We ran PBEsol on BiNa₃Sb₂Te₆ (C2/m) (remark: doubtful: it relaxed to a cell whose proportions differ from the given one's by over 8%) and found that its E_f is -0.47 eV atom⁻¹.

We ran BEEF-vdW on SrTeF₆ (Fm3̄m) (remark: doubtful: it includes the strain energy of another functional's geometry) and found that its E_f is -2.88 eV atom⁻¹.